r2SCAN run on antipolar Pbca-ZrO2 with 6.25% of the host cations replaced by lanthanum and 1.56% of the oxygen sites left vacant to compensate, lattice-matched to the polar phase's (001) plane under +1% biaxial strain, own minimum-energy orientation, cation disorder from a single Zr30La2O63 SQS (remark: not checked against measurements) finished: min(apc, bpc, cpc) = 5.041 Å, middle pseudocubic lattice parameter = 5.150 Å, longest edge of the pseudocubic cell = 5.370 Å